NaZnAs in P4/nmm, no. 129, type: half-Heusler; the RPA on a second structure type (on r2SCAN's orbitals); relative energy of the half-Heusler form by the RPA 150 meV per atom
LiBeP in P63/mmc, type: half-Heusler; the RPA on a second structure type (on r2SCAN's orbitals); relative energy of the half-Heusler form by the RPA 46 meV per atom; absolute RPA energy difference from the half-Heusler form 46 meV per atom
SrAuP in P63/mmc, no. 194; the RPA on a second structure type (on r2SCAN's orbitals); relative energy of the half-Heusler form by the RPA 332 meV per atom; absolute RPA energy difference from the half-Heusler form 332 meV per atom